Computed values

We ran LAK on r2SCAN geometries on a Zn atom (bonded to 3 O; to 4 O without the defect; 2.51 Å from the defect) at an O vacancy (charge 0; the missing O was bonded to 1 In and 3 Zn; nearest metals In at 2.1 Å, Zn at 2.2 Å, Zn at 2.5 Å, Zn at 2.7 Å and Zn at 3.1 Å) in amorphous In-Zn oxide (In:Zn = 1:5) (remark: such values missed their lab check; a learned potential made the glass; it may ionize in a larger cell) and found that its ⁶⁷Zn quadrupolar coupling constant C_Q is 55.7 MHz.

We ran r2SCAN with semicore states on a Zn atom (bonded to 5 O at 2.01 to 2.30 Å) in amorphous In-Zn oxide (In:Zn = 1:3) (defect-free, quenched sample 6) (remark: such values missed their lab check; a learned potential made the glass) and found that its ⁶⁷Zn quadrupolar coupling constant C_Q is -14.7 MHz.